Computed values

With r²SCAN, we obtain for an H atom (of a hydroxyl; nearest O at 1.001 and 1.63 Å; its O has Ga at 1.86 Å (which has 4 O), Ga at 1.89 Å (4 O)) at an O vacancy holding two H (charge +2; as one H on metal and a hydroxyl; the missing O was bonded to 3 Ga; nearest metals Ga at 1.6 Å, Ga at 2.6 Å, Ga at 3.0 Å, Ga at 3.3 Å and Ga at 3.3 Å) in amorphous Ga-Zn oxide (Ga:Zn = 5:1) (remark: such values missed their lab check, which had only other elements; a learned potential made the glass) a quadrupolar coupling C_Q(²H) of 0.193 MHz and a ηQ of 0.07.
Calculations on a two-Si-coordinated N dangling bond with extra F near the interface of Si₃N₄ and the polar faces of GaN (2.7 Å from the Ga-face GaN (0001) interface (interface 1) into the amorphous Si₃N₄) with HISS (remark: one site in one model; the site was built around H, so may be tight; a lower structure may be missing; the passivant doesn't stay bonded at the defect; the defect moves or rebonds away from this site; not checked against measurements) yield a binding energy of F relative to a free F atom (positive if bound), charge state -1 before and after binding of 2.21 eV, an E_bind(F) (isolated-atom reference, exothermic positive, EF at midgap of GaN) of 2.21 eV and a binding energy relative to an isolated F atom with the Fermi level at the conduction band minimum of GaN (positive = bound) of 3.91 eV.
With rev-vdW-DF2 on r2SCAN+rVV10 geometries, we obtain for the reaction Si-O + H2S → Si-SH + H-O of one molecule with one Si-O bond in Si₂N₂O glass (one bond chosen as representative, 1.64 Å long, coordination 1 O + 3 N at the attacked Si and 2 Si at the leaving O, angle at that O 133°) (remark: not checked against measurements; a learned potential made the glass; other bonds change too) a pre-reactive complex energy relative to the separated reactants (free molecule and empty glass) of 1.68 eV.
Calculations on the splitting of surface-bound SiH₂Cl₂ into adsorbed SiHCl₂ and one hydrogen adatom on the silicon-terminated (101̄2) face of TaSi₂ precovered with 9.2 chlorine atoms per square nanometer (lateral cell area: 1.53 nm²) with r2SCAN+rVV10//rev-vdW-DF2 (remark: the same calculation in rev-vdW-DF2 missed its lab check on clean surfaces' barriers; the layer has a lower arrangement that the search missed; the barrier may be too high, as the path starts above the reactants' lowest state; the surface itself rearranges; counts from the reactant's rearranged layer; the top may be too high, as its layer is in a higher form than the reactant's; may include a further rebuilding of the surface; the layer is metastable) yield an ETS − E(gas-phase reactant) of 2.15 eV.
With r2SCAN+rVV10, we obtain for an unsupported 5-cation-layer (111) slab cleaved from ferroelectric o-ZrO₂ (Pca21) (polar axis [001], H₂O-covered surfaces (4 H₂O/46 Å² each)) (remark: the same calculation in HSE06 missed its lab check; some molecules are loosely bound and turn easily; sensitive to the arrangement of H; the k-mesh can miss a band edge) a bulk-referenced IP on the negative side of the polarization of 6.43 eV.
With PBEsol, we obtain for diffusion of the pair of substitutional S and a vacancy on Ti sites in bulk C54 TiSi2 (remark: not checked against measurements; the defect's lowest form includes an antisite, and might come apart; a path might leave an antisite behind) an Em of 2.91 eV.
Calculations on V_Si near the interface of HfO₂/SiO₂ on Si(110) (6.5 Å into the Si from interface 4, the lower (110) face of Si against SiO2, at a site bonded to 4 Si) with r²SCAN (remark: one site in one model; shallow levels aren't counted; a nearby site is lower; a lower state of another sort isn't counted) yield a q(EF = E_VBM), Si of 0.00 e and a defect charge state with the Fermi level at the Si conduction band edge of -2 e.
Calculations on an ordered monolayer of the aminosilane C10H16F9NSi (O-H* + R-SiMe2(NMe2) → O-SiMe2R* + HNMe2, R = 1H,1H,2H,2H-perfluorohexyl) on hydroxylated α-quartz SiO₂(0001) (9.7 geminal silanols/nm²) (3.25 × 10¹⁴ molecules/cm², 2 per cell) with optB88-vdW on rev-vdW-DF2 geometries (remark: this kind of calculation missed its lab check; such changes were mostly too negative) yield a surface-dipole contribution to the work function change on coating (vacuum-level step, no band bending) of 0.36 eV.
Calculations on a Zn atom (bonded to 4 O; 2.37 Å from the defect) at an O vacancy holding two H (charge +2; as one H on metal and a hydroxyl; the missing O was bonded to 2 Ga and 1 Zn; nearest metals Ga at 1.9 Å, Ga at 1.9 Å, Ga at 2.9 Å, Zn at 3.0 Å and Zn at 3.3 Å) in amorphous GaZnO_x (Ga/Zn = 1/2) with HSE06 on r2SCAN geometries (remark: such values missed their lab check; a learned potential made the glass) yield a C_Q(⁶⁷Zn) of -16.5 MHz.
With harmonic transition-state theory on RPBE//rev-vdW-DF2, we obtain for SiI₃CH₃* → CH₃* + SiI₃* on the Si-terminated HfSi(210) surface (b < c < a) (remark: an adsorbate has partly split; it probably has a faster way to split; only an estimate, as no saddle converged) a log10(kf/s⁻¹) at 200 °C of 3.1, a log10(kf/s⁻¹) at 300 °C of 4.9, a log10(kf/s⁻¹) at 400 °C of 6.2 and a 300 °C reverse rate constant per site at unit coverages, log10(k/s⁻¹) of 7.2.
Calculations on gaseous TeCl4 (name: tellurium tetrachloride) with binary-encounter-Bethe (BEB) theory on G0W0 levels//ωB97X-D3(BJ) (remark: this method missed its lab check) yield a σ_max (total electron-impact ionization) of 18.4 Å².
Calculations on a short-circuited TiC(111)/ZnO(0001)/TiC(111) capacitor with a wurtzite film and C-terminated electrodes (8 cation layers thick, rock-salt TiC strained to match the film, abrupt interfaces, single domain) with LDA on r2SCAN+rVV10 geometries (remark: not checked against measurements; the electrode is strained by up to 5.7%; an electrode reconstructed; sensitive to the k-mesh; a band edge is near the Fermi level in r2SCAN+rVV10, so carriers may spill into the film) yield an internal electric field along the film normal (positive along the polarization) of 4.4 MV/cm.